Computed values

With PBE, we obtain for willemite-II Si3N4 [I-43d] an energy relative to the P63/m structure of 99.52 meV/atom.